{"formula": "Sc8AsP5S2", "sg": "Immm", "xc": "DFT-HSE06", "remark": "doubtful: it includes the strain energy of another functional's geometry", "formation energy referenced to the Cmmm phases of Sc4As3S and Sc4P3S [meV per atom]": 5.25}